Calculated properties

CTe2 [Pbcn] was studied in GW (G₀W₀@r²SCAN), where its calculated bandgap energy equals 2.35 eV.

Within rev-vdW-DF2, Mo₃ZrS₅Te₃ [P3m1] is found to have a calculated bandgap energy of 0.00 eV.

Within HSE, cubic tin(IV) oxide [Pa3̄] is found to have a calculated bandgap energy of 2.52 eV. Experiment gives SnO2 (P42/mnm) a band gap of 3.7 eV (n-type).

CrNbHfN₃ [C2] was studied in HSE12s, where its calculated bandgap energy equals 0.00 eV.